Calculations on the Ta-V-Ir-Al compound TaVIr₆Al₄ (I4/mmm) (+2.4% uniaxial strain along [001]) with HSE06 yield a density of states within about 0.4 eV of the Fermi level of 0.253 states/eV per atom, an energy relative to the unstrained cell of 7.658 meV/atom and a uniaxial stress, positive in tension of 7.619 GPa.